[r2SCAN meta-GGA] lanthanum yttrium bismuth oxide LaYBiO₂ [I4mm, No. 107]: interband ε2 (0.5 eV) = 2.7, interband ε2 (0.75 eV) = 0.69, interband ε2 (1 eV) = 0.26, interband ε2 (1.25 eV) = 0.12, interband ε2 (1.5 eV) = 0.28, interband ε2 (2 eV) = 0.26